DFT results

Calculations on HfZr3S3Se5 in P3m1 with MACE-MPA-0+D3(BJ) (machine-learned potential) (remark: without LO-TO splitting) yield an ω_max(Γ) of 308 cm^-1.
With MS-PBEl, we obtain for HfTeSe in C2/m a near-Fermi-level density of states (DOS, window half-width ≈ 0.2 eV) of 0.090 states/eV per atom.
With GGA-PBEsol, we obtain for Ti3WAl2 in P-3m1 a minimum optical phonon frequency ω_min at the Γ point (imaginary modes negative) of 136.3 cm^-1.
Calculations on Cu2CdSnS2Te2 in Fmm2 with r²SCAN yield a cell parameter a of 8.352 angstrom, a lattice parameter b of 8.376 angstrom, a length of lattice vector c of 11.65 angstrom, a crystal density of 5.523 g cm⁻³ and a mean nearest-neighbor separation of 2.451 angstrom.
With LDA, we obtain for BaIrO2 in Cmcm a near-Fermi-level density of states (DOS, window half-width ≈ 0.2 eV) of 0.410 states/eV per atom.
With r²SCAN, we obtain for TiSnS2Se2 in Pm (at 6 GPa) a near-Fermi-level density of states (DOS, window half-width ≈ 0.2 eV) of 0.189 states/eV per atom.
Calculations on Na2RbPS4 in I-42m with r²SCAN (remark: without LO-TO splitting) yield an ω_max(Γ) of 535 cm^-1.
With r²SCAN, we obtain for InAlPAs in Pmm2 a calculated energy band gap of 1.51 eV.
Calculations on BaLaNi2Bi2 in P-3m1 with r²SCAN yield a near-Fermi-level density of states (DOS, window half-width ≈ 0.2 eV) of 0.708 states/eV per atom.
Calculations on VMo2N3 in R32 with vdW-DF-cx (remark: doubtful: it includes the strain energy of another functional's geometry) yield an excess enthalpy over a mechanical mixture of P-6m2 MoN and P-6m2 VN of -24.19 meV/atom.
Calculations on Sb2Se2Te in R3m (+2.4% uniaxial strain along [1-100], other dimensions held) with rVV10 yield an energy relative to the unstrained structure of 4.207 meV/atom and a uniaxial tensile stress (negative in compression) of 1.817 GPa.
Calculations on Ge5SSe2Te2 in R3m (+1% biaxial strain in the (0001) plane) with r²SCAN yield an out-of-plane strain ε_⊥ for the (0001) orientation of -1.395 %.
Calculations on Ga3AlSb2As2 in Pm with r²SCAN yield a crystal density of 5.072 g cm⁻³, a mean nearest-neighbor separation of 2.509 angstrom, a cell parameter a of 6.864 angstrom, a lattice parameter b of 4.165 angstrom, a length of lattice vector c of 7.211 angstrom and a β (conventional cell) of 90.06 deg.
Calculations on C6N4 in P2_1/c with MS0 yield a calculated energy band gap of 2.40 eV.
With GGA-PBEsol, we obtain for MgCd2Zn2Se5 in Imm2 (remark: doubtful) a direction-averaged optical dielectric constant of 6.966, an average lattice thermal conductivity at 300 K of 5.341 W/m-K, a κ_l,avg (300 K, no isotope scattering) of 5.464 W/m-K and a mean long-wavelength refractive index of 2.639.
Calculations on LiBGeO4 in I-4 with QSGW yield a calculated minimum vertical band gap of 9.495 eV.
With r²SCAN, we obtain for SrCuH3 in Cmc2_1 (at 2.5 GPa) a cell parameter a of 4.882 angstrom, a lattice parameter b of 10.74 angstrom, a length of lattice vector c of 4.474 angstrom, a crystal density of 4.367 g cm⁻³, a mean nearest-neighbor separation of 1.781 angstrom and a shortest H–neighbor distance in the first coordination shell of 1.604 angstrom.
With MACE-MPA-0 (machine-learned potential), we obtain for Ti2Au3 in P4/nmm an elastic modulus C44 of 76.69 GPa and a Poisson's ratio (Hill) of 0.338.
Calculations on Ba2LaTaO6 in R-3 (-1% biaxial strain in the (0001) plane) with r2SCAN+D3(BJ)-ATM (remark: without LO-TO splitting) yield an ω_max(Γ) of 802 cm^-1.
With SevenNet-0 (machine-learned potential), we obtain for body-centered cubic Nb (+1% biaxial strain in the (001) plane) an energy relative to the unstrained structure of 1.498 meV/atom and an average in-plane stress (tensile positive) of 1.290 GPa.
With DD-r2SCANH, we obtain for Zn4InGaO7 in P6_3/mmc (+2.4% biaxial strain in the (0001) plane, other dimensions held) a calculated energy band gap of 3.54 eV. Experiment gives Zn4InGaO7 (amorphous) an optical gap of 2.85 eV (298 K, nominal target composition, film Zn content differs, Tauc plot).
With r2SCAN+D3(BJ)-ATM, we obtain for Al2WO6 in P-31m (-1.2% biaxial strain in the (0001) plane) a static dielectric constant of 22.1.
Calculations on CsBr in P6_3/mmc with HSE yield a calculated energy band gap of 5.44 eV. In experiments on CsBr (Pm-3m), the band gap is 7.3 eV.
Calculations on Pb2HfTiO6 in Cm with GGA-PBEsol yield a direction-averaged optical dielectric constant of 6.723 and a mean long-wavelength refractive index of 2.593.
Calculations on B5N3PAs in Imm2 (at 4 GPa) with HSE yield a calculated minimum vertical band gap of 1.258 eV.
Calculations on tetragonal AgGaS2 (+1.5% biaxial strain in the (110) plane) with HSE yield a calculated minimum vertical band gap of 2.175 eV, an energy relative to the unstrained structure of 3.202 meV/atom and an average in-plane stress (tensile positive) of 1.562 GPa. Experiment gives unstrained AgGaS2 (chalcopyrite, I-42d) a band gap of 2.7 eV (298 K).
Calculations on Heusler YAu2In with HSE yield a formation energy from the elements of -0.77 eV/atom.
With r2SCAN+D4, we obtain for LiCa2AgCl6 in R3 (remark: without LO-TO splitting) an ω_max(Γ) of 255 cm^-1.
With PET-MAD-S 1.6 (machine-learned potential), we obtain for Cd2Hg2SeS2Te in Pm a Voigt–Reuss–Hill shear modulus of 13.69 GPa, a Hill-averaged Young's modulus of 37.57 GPa, a highest phonon frequency at q = 0 for the cell used in the calculation of 259.6 cm^-1, an excess enthalpy over a mechanical mixture of Pm Cd2Hg2Se3Te and Pm Cd2Hg2S3Te of 0.339 meV/atom, a Poisson's ratio (Hill) of 0.372 and a v_L (polycrystal) of 3.229 km s⁻¹.
Calculations on Ti2VAg in P4_2/mmc with optB88-vdW yield a formation energy from the elements of 0.09 eV/atom.
Calculations on LaNi4Cu in F-43m with HISS yield a near-Fermi-level density of states (DOS, window half-width ≈ 0.2 eV) of 0.468 states/eV per atom.
Calculations on In4PSb3 in R3m (-3% biaxial strain in the (0001) plane) with HSE yield a calculated energy band gap of 0.00 eV.